Computed values

tetragonal perovskite BaTiO3, Ba-site Ag
functional: r²SCAN
remark: the perfect host is probably unstable at 0 K
distance between Ag and its nearest neighbor O in the +1 charge state: 2.01 Å
off-centre displacement of the Ag atom at charge +1: 1.31 Å
distance between Ag and its nearest neighbor O in the -1 charge state: 2.62 Å
off-centre displacement of the Ag atom at charge -1: 0.27 Å